- Co6Fe5Ga (Immm): PBEsol unit-cell parameter a 3.971 Å, b 5.614 Å, lattice parameter c 11.92 Å, theoretical density 8.779 g cm⁻³, avg. NN distance r_NN 2.413 Å
- CaCu4MgSb4Sr2 (C2/m), +1% biaxial strain parallel to (001): r2SCAN unit-cell parameter a 18.41 Å, b 4.494 Å, lattice parameter c 7.696 Å, theoretical density 5.642 g cm⁻³, avg. NN distance r_NN 2.788 Å, shortest Mg nearest-neighbour distance 3.089 Å